According to r2SCAN meta-GGA, the carbon-strontium pair (C_O–Sr_Hf) in ordered Hf₀.₅Zr₀.₅O₂ (space group Pc) (polar orthorhombic phase, Hf and Zr in alternate (001) planes, charge 0, on the O site with 2 Zr at 2.04 to 2.16 Å and 1 Hf at 2.13 Å, atom: Sr with 7 O at 2.26 to 2.87 Å, part of the defect) has a ground-state Bader charge of Sr of 1.59 e.
At the r²SCAN on HSE06 geometries level, the carbon-strontium pair (C_O–Sr_Hf) in baddeleyite-type HfO₂ (charge -1, spin 1/2, on the O site with 3 Hf at a mean 2.08 Å, about C1 symmetry, nucleus: Hf with 7 O at 2.04 to 2.23 Å, 3.11 Å from the atom with the most spin) (remark: the isotropic part lacks core polarization) shows an isotropic hyperfine coupling constant of ¹⁷⁷Hf of 23.9 MHz and a ¹⁷⁷Hf anisotropic hyperfine parameter b (A∥ = a + 2b) of 1.58 MHz.
According to LAK ΔSCF on r²SCAN geometries, a Zr atom (bonded to 6 O at 2.07 to 2.31 Å and 1 F at 2.16 Å; bonded to the added F; 2.8 Å into the orthorhombic Hf0.5Zr0.5O2 from the electrode's outer plane that the polarization points towards) at interstitial F (1.1 Å outside the electrode's outer plane that the polarization points towards) in a stack of o-Hf₀.₅Zr₀.₅O₂ layer with a TiN(111) electrode on each side (remark: atoms' shifts narrowly missed their lab check; one small model of the interface; the stack's own moments are left out; without the defect, a final state screened by an electron from the metal, up to 1 eV under the poorly screened one; a final state screened by an electron from the metal, up to 1 eV under the poorly screened one) has a Zr 3d CLS vs. the same atom with the defect absent of 0.54 eV.
According to PW6B95-D3(BJ)//ωB97X-D3(BJ), MoO₂Br₂ + H₂S → MoO(OH)(SH)Br₂ (addition, gas phase) (remark: not checked against measurements) has a singlet TS enthalpy relative to isolated reactants (T = 298 K) of 81.7 kJ/mol.
At the r2SCAN meta-GGA level, a Si vacancy near the interface of SiO2 on Si0.75Ge0.25(001) strained to Si (3.5 Å into the Si0.75Ge0.25 from interface 1, at a site bonded to 1 Ge + 3 Si) (remark: one site in one model; one charge is only metastable; the defect moves or rebonds away from this site; a nearby site is lower; a lower state of another sort isn't counted; the same calculation in HSE06 missed its lab check) shows an E(+2/+1) − EV, with EV of Si₀.₇₅Ge₀.₂₅ of -0.09 eV.
At the LAK ΔSCF on r²SCAN geometries level, an O atom (neighbours Zn at 1.93 Å (which has 4 O), Zn at 1.96 Å (5 O), Zn at 1.97 Å (4 O), In at 2.08 Å (5 O)) in amorphous In-Ga-Zn oxide (In:Ga:Zn = 3:2:1) (defect-free, quenched sample 3) (remark: not checked against measurements; a learned potential made the glass) shows an O 1s core-level shift (CLS) from the mean O binding energy in the pristine film of 0.25 eV.
At the harmonic transition-state theory on RPBE//rev-vdW-DF2 level, the reaction Ir(EtCp)(chd)* → Ir(EtCp)* + chd* on Ir(111) precovered with 5.6 CO per nm² (1.61 nm² cell, chd: 1,3-cyclohexadiene) (remark: the barrier may be too high, as the path starts above the reactants' lowest state; DFT didn't follow the whole path; may be too fast, as any rise to the separated fragments isn't counted; the reactant is unbound in this method, so this means little) shows a 200 °C forward rate constant, log10(k/s⁻¹) of -9.1, a 300 °C forward rate constant, log10(k/s⁻¹) of -5.3 and a 400 °C forward rate constant, log10(k/s⁻¹) of -2.6.
According to rev-vdW-DF2, the reaction RuCl2(CO)3* → RuCl2(CO)2* + CO* on Ru/Si-terminated CsCl-type RuSi(110) precovered with 5.1 Cl per nm² (0.97 nm² cell) (remark: the saddle has no imaginary mode on a rigid slab; the layer rearranges into a higher form than its reference, and a lower one may exist) has a stretched Ru-C bond length in the TS geometry (bond breaking) of 3.01 Å, a Bader charge on the adsorbate in the transition state (net) of -0.59 e and a zero-point energy correction to the forward activation energy of 0.00 eV.